DFT results

| compound | symmetry | functional | E − E_bcc [meV atom⁻¹] |
|---|---|---|---|
| V | Pm-3n | PET-OMAD-S (machine-learned potential) | 27.97 |
| Rb | I4/mmm | RPA@r2SCAN | 0.88 |